G₀W₀@r2SCAN predicts that PtSSi (No. 61) has an energy of the minimum direct gap above E_g in r²SCAN-based G₀W₀ of 0.16 eV.
G₀W₀@r2SCAN predicts that Mg2N4SiTh (No. 121) (start: r²SCAN) has an energy of the minimum direct gap above E_g in r²SCAN-based G₀W₀ of 0.00 eV.
G₀W₀@r2SCAN gives PtO2 (Fd-3m) an energy of the minimum direct gap above E_g in r²SCAN-based G₀W₀ of 0.00 eV.